## otherwise adsorbate-free InP(110) surface, reaction AsHC(CH3)3* → AsH* + H* + CH2C(CH3)2(g) (β-hydride elimination; the group's β H atom goes to a surface P atom that is bonded to its site) at two bonded surface atoms (In-AsHC(CH3)3 and P-H), 1.47 nm² cell
rev-vdW-DF2//r²SCAN+rVV10 results
remark: not checked against measurements
energy change of reaction, final state = separated products: 1.77 eV
reaction energy to the adsorbed products, before desorption: 1.40 eV
E_des of the gaseous product: 0.37 eV

## reaction Al(Me-amd)(CH3)2* → Al(CH3)2* + Me-amd* on Al/Cu-terminated θ-CuAl2(101), Me-amd: N,N'-dimethylacetamidinate
rev-vdW-DF2 results
remark: this method puts whole depositions too far uphill
ΔE_rxn (species adsorbed separately): 0.19 eV

## LaAlO3 (amorphous), reaction Al-O + H2 → Al-H + H-O of one molecule with one Al-O bond, at one 1.81 Å bond picked as typical, with the attacked Al bonded to 5 O, and the leaving O to 2 Al and 1 La at angles of 114° and 125° to the bond
PBE0-D3(BJ) on r²SCAN+rVV10 geometries results
remark: the same calculation in r2SCAN+rVV10 missed its lab check on reaction energies; a learned potential made the glass; other bonds change too; the search is unsure in glasses with a metal; the attacked bond doesn't fully break
energy of the product minus that of the free molecule plus the empty glass: 1.38 eV

## reaction Cu(P(CH3)3)(acac)* + O* → Cu(P(CH3)3)* + CH3C(O)2CHC(CH3)O* on Cu(111), acac: acetylacetonate
rev-vdW-DF2 results
remark: this method puts whole depositions too far uphill
ΔE_rxn (species adsorbed separately): 0.63 eV

## the reaction Hf(MeCp)2* → Hf(MeCp)* + (MeCp)* on Hf/N-terminated HfN(100)
rev-vdW-DF2 results
remark: this method puts whole depositions too far uphill
ΔE_rxn (species adsorbed separately): 0.27 eV

## NH2N(a) → NH2(a) + N(a) on the Ir(100) facet
r²SCAN+rVV10//rev-vdW-DF2 results
remark: not checked against measurements
ΔE_rxn (species adsorbed separately): -1.31 eV

## HfSiO4 (amorphous), reaction Si-O + H2S → Si-SH + H-O of one molecule with one Si-O bond, at one 1.61 Å bond picked for a low transition state and for a low product, with the attacked Si bonded to 4 O, and the leaving O to 1 Si and 1 Hf at an angle of 137° to the bond
r²SCAN on r²SCAN+rVV10 geometries results
remark: the same calculation in r2SCAN+rVV10 missed its lab check on reaction energies; a learned potential made the glass; other bonds change too; the search is unsure in glasses with a metal; the attacked bond doesn't fully break
energy of the product minus that of the free molecule plus the empty glass: 0.21 eV

## reaction Al(CH3CH(CH2)CH3)Br2* → Al(CH3CH(CH2)CH3)Br* + Br* on Al-terminated D023-ZrAl3(110)
optB88-vdW//rev-vdW-DF2 results
remark: this method puts whole depositions too far uphill
ΔE_rxn (species adsorbed separately): -0.07 eV

## the reaction CH2C* → CH2* + C* on Al/Ru-terminated RuAl(110)
RPBE//rev-vdW-DF2 results
remark: not checked against measurements
ΔE_rxn (species adsorbed separately): 0.26 eV

## α-cristobalite SiO2(101) with 4.9 single silanols per nm², reaction Zn-O-H* + SiH(NMe2)3 → Zn-O-SiH(NMe2)2* + HNMe2 (next cycle's ligand exchange; following O-H* + ZnMe2 → O-ZnMe* + CH4 and then O-ZnMe* + H2O → O-Zn(OH)* + CH4; the grafted Zn is bonded to one O and one OH of the surface), 1.63 nm² cell
RPBE//r²SCAN+rVV10 results
remark: not checked against measurements; the by-product is still bonded; the reference surface relaxed to a lower form
relative energy of the adsorbed product state before desorption (separated reactants = 0): 0.43 eV
desorption energy E_des of the gaseous product: -1.00 eV

## Pt(C2H5)F5* fragmentation step giving PtF5* + C2H5* on an Pt(111) slab
optB88-vdW//rev-vdW-DF2 results
remark: this method puts whole depositions too far uphill
ΔE_rxn (species adsorbed separately): 0.19 eV

## the reaction HCOOH* → HCOO* + H* on Ru(0001) precovered with 3.1 Me-amd per nm², 1.59 nm² cell, Me-amd: N,N'-dimethylacetamidinate
rev-vdW-DF2 results
remark: not checked against measurements
ΔE_rxn (species adsorbed separately): -1.12 eV

## TiSi2O6 (amorphous), reaction Si-O + NH3 → Si-NH2 + H-O of one molecule with one Si-O bond, at one 1.66 Å bond picked for a low transition state, with the attacked Si bonded to 4 O, and the leaving O to 1 Si and 1 Ti at an angle of 142° to the bond
r²SCAN+rVV10 results
remark: this method missed its lab check on reaction energies; a learned potential made the glass; other bonds change too; the search is unsure in glasses with a metal; counted from a lower form of the glass
energy of the product minus that of the free molecule plus the empty glass: -0.28 eV

## CHCHCCHCHCHCC(a) → CHCHCCCHCHCC(a) + H(a) on the Rh(100) facet
r²SCAN+rVV10//rev-vdW-DF2 results
remark: not checked against measurements
ΔE_rxn (species adsorbed separately): 0.26 eV

## reaction SiH2I2* → SiHI2* + H* on Si-terminated PtSi(011) (axes b < a < c) precovered with 3.8 CH3 per nm², 1.58 nm² cell
optB88-vdW//rev-vdW-DF2 results
remark: not checked against measurements
ΔE_rxn (species adsorbed separately): -1.29 eV

## adatom-reconstructed clean Ge(111)-2×2, reaction PH2C(CH3)3(g) → PH2* + C(CH3)3* (dissociative adsorption; PH2 goes to the Ge rest atom and C(CH3)3 to the Ge adatom) at an adatom and the nearest rest atom (bare Ge and bare Ge), 1.66 nm² cell
rev-vdW-DF2//r²SCAN+rVV10 results
remark: not checked against measurements; other bonds change too
ΔE_rxn from the separated reactants to the product: -0.87 eV

## β-Si3N4(0001) (NH2: 6.0 nm⁻², NH: 6.0 nm⁻²), etch step (*N)2(*NH)SnF + HCl(g) → (*N)2SnClF···*NH2 (HCl adding across the Sn-N back bond (to *NH); Sn in place of the reacting Si atom), 1.50 nm² cell
r²SCAN+rVV10 results
remark: not checked against measurements
reaction energy ΔEr (product relative to isolated reactants): -1.39 eV

## Nb2O5 (amorphous), reaction Nb-O + HCl → Nb-Cl + H-O of one molecule with one Nb-O bond, mean over 2 typical bonds
rev-vdW-DF2 on r²SCAN+rVV10 geometries results
remark: the same calculation in r2SCAN+rVV10 missed its lab check on reaction energies; a learned potential made the glass; the search is unsure in glasses with a metal; many such bonds gave no path; at some sites the attacked bond doesn't fully break; at some sites it includes a lasting rearrangement of the glass
energy of the product minus that of the free molecule plus the empty glass: 0.18 eV

## Si(110), with one H on each top Si atom, etch step OH(g) → OH (on the site's own Si and its neighbour Si), with the surface's Si-Si parted (the first reaction of OH• near the Si-Si back bond of (*Si)(*SiH)2Si(OH)), 1.25 nm² cell
HSE06-D3(BJ)//r²SCAN+rVV10 with a ωB97M-V cluster correction results
remark: not checked against measurements
ΔE from the separated reactants to the product: -2.00 eV

## hydroxylated monoclinic HfO2(001), with 7.6 bridging OH per nm², reaction O-H* + O-Ta(NMe2)4* → (O)2Ta(NMe2)3* + HNMe2 (later ligand exchange; following O-H* + Ta(NMe2)5 → O-Ta(NMe2)4* + HNMe2; the grafted Ta is bonded to two O and one OH of the surface), 1.06 nm² cell
RPBE//r²SCAN+rVV10 results
remark: not checked against measurements
energy of reaction to the separated products at the best site found: -2.36 eV
reaction energy to the adsorbed products, before desorption: -0.94 eV

## elementary step Si3H8* → SiH3SiH2SiH2* + H* on the Si termination of NiSi2(111) at 8.7 nm⁻² Cl precoverage, 1.15 nm² cell
optB88-vdW//rev-vdW-DF2 results
remark: not checked against measurements; the surface itself rearranges; the layer rearranges into a higher form than its reference, and a lower one may exist
ΔE_rxn (species adsorbed separately): 0.81 eV

## α-AlF3(01-12) with one added AlF3 unit, ligand transfer F* + Al(CH3)3 → CH3* + AlF(CH3)2, which hands CH3 to the added Al atom (originally bonded to 5 F; already with 2 CH3 in place of as many F), 1.92 nm² cell
RPBE//r²SCAN+rVV10 results
remark: not checked against measurements; other bonds change too
reaction energy with products still adsorbed, relative to the separated reactants: 0.04 eV

## elementary step SiH3SiH2SiH2(ad) → SiH3SiH2(ad) + SiH2(ad) on HfSi(210) terminated by Si atoms (axis order b < c < a)
rev-vdW-DF2 results
remark: not checked against measurements; an adsorbate has partly split
ΔE_rxn (species adsorbed separately): -0.27 eV

## reaction H2* → 2 H* on Al-terminated γ-TiAl(110) precovered with 4.4 N(CH3)2 per nm², 1.37 nm² cell
r²SCAN+rVV10//rev-vdW-DF2 results
remark: not checked against measurements; the slab's lower magnetic state isn't used
ΔE_rxn (species adsorbed separately): -1.72 eV

## reaction Zr(MeCp)(CH3)* → Zr(CH3)* + (MeCp)* on Si-terminated ZrSi2(021) (axes c < a < b)
optB88-vdW//rev-vdW-DF2 results
remark: this method puts whole depositions too far uphill
ΔE_rxn (species adsorbed separately): 1.16 eV

## reaction SiH2SiH2* → 2 SiH2* on Ni-terminated δ-Ni2Si(100) (axes b < a < c) precovered with 2.9 PF3 per nm², 1.05 nm² cell
r²SCAN+rVV10//rev-vdW-DF2 results
remark: not checked against measurements; the layer rearranges into a higher form than its reference, and a lower one may exist
ΔE_rxn (species adsorbed separately): 0.09 eV

## N2H4* → 2 NH2* on Cp-precovered Mo(321) (2.4 Cp/nm²), 1.67 nm² cell
RPBE//rev-vdW-DF2 results
remark: not checked against measurements; the layer rearranges into a lower form than its reference; the layer has a lower arrangement that the search missed
ΔE_rxn (species adsorbed separately): -3.27 eV

## fluorinated α-Al2O3(0001), with 15.3 F per nm², ligand transfer F* + TiCl4 → Cl* + TiFCl3, which hands Cl to a top Al atom (originally bonded to 3 O and 3 F; already with 2 Cl in place of as many F), 1.37 nm² cell
rev-vdW-DF2//r²SCAN+rVV10 results
remark: not checked against measurements; a state may be metastable
overall reaction energy for the lowest-energy surface structure found, separated reactants to separated products: 1.15 eV

## reaction CH* → C* + H* on Si-terminated tetragonal WSi2(112) precovered with 12.1 O per nm², 1.24 nm² cell
optB88-vdW//rev-vdW-DF2 results
remark: not checked against measurements; the surface itself rearranges; the layer rearranges into a higher form than its reference, and a lower one may exist; may include a further rebuilding of the surface
ΔE_rxn (species adsorbed separately): 0.71 eV

## N-adatom-decorated InN(0001)-(2×2) covered with H apart from the reacting site, reaction CH3* + H* → CH4(g) (recombinative desorption) at an adatom and the nearest rest atom (N-CH3 and In-H), 1.30 nm² cell
r²SCAN+rVV10 results
remark: not checked against measurements; a structure isn't fully relaxed
energy change of reaction, final state = separated products: 1.51 eV
E_des of the gaseous product: 0.27 eV

## fluorine-terminated rutile SnO2(110) at 9.3 F nm⁻², ligand transfer F* + AlCl2(CH3) → Cl* + AlFCl(CH3), which hands Cl to a top Sn atom (originally bonded to 5 O and 1 F), 1.29 nm² cell
HSE06-D3(BJ)//r²SCAN+rVV10 results
remark: not checked against measurements; sensitive to the slab's thickness; the product has a lower form
net reaction energy including product desorption, relative to the separated reactants: 1.25 eV
desorption energy (E_des) of the gas-phase product: 2.95 eV

## borophosphosilicate glass (BPSG) with 3 B and 2 P atoms per 14 Si atoms (Si28B6P4O75 cell), reaction Si-O + H2S → Si-SH + H-O of one molecule with one Si-O bond, at one 1.62 Å bond picked as typical, with the attacked Si bonded to 4 O, and the leaving O to 2 Si at an angle of 143° to the bond
r²SCAN on r²SCAN+rVV10 geometries results
remark: the same calculation in r2SCAN+rVV10 missed its lab check on reaction energies; the glass is a bond-switching model
energy of the product minus that of the free molecule plus the empty glass: 1.95 eV